crystal & symmetry & system & theory & remark & result & experiment \\
\hline
tetragonal ErSi$_{2}$ & - & - & HSE & doubtful: it relaxed to a cell whose proportions differ from the given one's by over 8% & density of states within about 0.2 eV of the Fermi level 0.808 states/eV per atom; spin polarisation near the Fermi level -70.16 %; largest spin moment on one atom 2.298 μB & - \\
VNiPt$_{2}$ & P4/mmm & - & MS0 & - & density of states within about 0.2 eV of the Fermi level 0.731 states/eV per atom; mean Fermi velocity 3.462 10⁵ m/s; spin polarisation near the Fermi level 5.53 %; largest spin moment on one atom 1.332 μB & - \\
In$_{5}$Ga$_{2}$Sb$_{3}$As$_{4}$ & R3m & [0001] axis strained uniaxially by -1.2% & r²SCAN & without LO-TO splitting & top optical phonon 250 cm⁻¹ & - \\
CaH4Pt & Immm & - & OFR2 & - & calculated band gap 1.2 eV & - \\
Ga$_{5}$Al$_{2}$SbAs$_{6}$ & R3m & [11$\bar{2}$0] axis strained uniaxially by +1% & r²SCAN & - & lowest optical phonon at the zone centre (negative if imaginary) 33.53 cm⁻¹ & - \\
InAl$_{4}$AsSb$_{4}$ & R3m & [11$\bar{2}$0] axis strained uniaxially by -0.75% & CHGNet 0.3.0 (machine-learned potential) & - & energy relative to the unstrained cell 0.082 meV/atom; uniaxial stress, positive in tension -0.119 GPa & - \\
MgP$_{2}$O$_{6}$ & P$\bar{3}$1m & - & r2SCAN+D4 & - & volume 9 Å³ per atom & - \\
GaVO$_{4}$ & P2/c & - & OFR2 & doubtful & hole mass (harmonic mean over directions) 1.057 m_e & - \\
Ag$_{2}$HgSiS$_{4}$ & I$\bar{4}$2m & - & MS1 & - & volume 23 Å³ per atom & - \\
Ge$_{2}$Sn$_{4}$SiC & Amm2 & - & GGA-PBEsol & - & lowest optical phonon at the zone centre (negative if imaginary) 38.20 cm⁻¹ & - \\
CaAl$_{2}$Se$_{4}$ & I422 & - & LDA & - & mean electron mass 0.36 electron masses & - \\
GaAl6P7 & R3m & - & GGA-PBEsol & without LO-TO splitting & top optical phonon 479 cm⁻¹ & - \\
Li$_{5}$Se & P$\bar{6}$2m & keeping the Ag$_{5}$Se lattice & MS2 & - & calculated band gap 0.0 eV & - \\
GaAl$_{4}$N$_{2}$P$_{3}$ & I$\bar{4}$m2 & - & HLE17 & - & mean electron mass 0.18 electron masses & - \\
LaPd$_{4}$Zn & F$\bar{4}$3m & - & PET-OMAD-S (machine-learned potential) & - & elastic constant C11 162.7 GPa; elastic constant C12 106.3 GPa; elastic constant C44 -5.63 GPa & - \\
BaLa$_{3}$Pd & Pm$\bar{3}$m & - & mBEEF & - & density of states within about 0.2 eV of the Fermi level 2.215 states/eV per atom & - \\
ZrSn2S4Se2 & Cm & -0.75% biaxial strain in the (010) plane & LDA & - & calculated band gap 0.4 eV & - \\
Ba$_{3}$Sn$_{2}$O$_{7}$ & Cmmm & (001) biaxial strain, ε = +2% & r²SCAN & without LO-TO splitting & top optical phonon 694 cm⁻¹ & - \\
IrIn$_{6}$ & P4/mmm & at 3 gigapascals & r²SCAN & doubtful & density of states within about 0.2 eV of the Fermi level 0.448 states/eV per atom & - \\
Cs$_{2}$MgI$_{2}$Cl$_{2}$ & I4/mmm & [100] axis strained uniaxially by -2.25% & LDA & - & energy relative to the unstrained cell 1.591 meV/atom; uniaxial stress, positive in tension -0.679 GPa & - \\
Mg2SeTe & P3m1 & -0.5% biaxial strain in the (0001) plane & B1WC & - & calculated smallest direct gap 2.604 eV & - \\
Nb5VC6 & P-3m1 & - & GGA-PBEsol & - & volume 11 Å³ per atom & - \\
RbCdYBrCl$_{5}$ & P1 & - & HSE & - & volume 34 Å³ per atom & - \\
MgCd$_{3}$SeTe$_{3}$ & P3m1 & - & HSE & - & calculated smallest direct gap 1.411 eV & - \\
In6P4AsSb & P3m1 & - & PET-OMAD-S (machine-learned potential) & - & bulk modulus 56 GPa & - \\
SO$_{3}$ & P2$_{1}$/c & (001) biaxial strain, ε = +2.25% & HSE06+D3(BJ) & without LO-TO splitting & top optical phonon 1561 cm⁻¹ & - \\
chalcopyrite CuAlS$_{2}$ & - & - & HSE & - & calculated band gap 3.1 eV & band gap = 3.49 eV (chalcopyrite) \\
TiTaCr4 & F-43m & - & r²SCAN & - & calculated band gap 0.0 eV & - \\
HfGeAs & P4/nmm & - & r²SCAN & - & volume 18 Å³ per atom & - \\
NbPtCu4 & F-43m & -0.8% biaxial strain in the (110) plane & r²SCAN & - & calculated band gap 0.0 eV & - \\
CsBaGaCl$_{6}$ & P312 & - & MACE-MPA-0+D3(BJ) (machine-learned potential) & - & bulk modulus 13 GPa & - \\
Ba$_{2}$AgCu & R3m & - & r2SCAN+rVV10+SOC & - & density of states within about 0.2 eV of the Fermi level 0.685 states/eV per atom; mean Fermi velocity 3.624 10⁵ m/s & - \\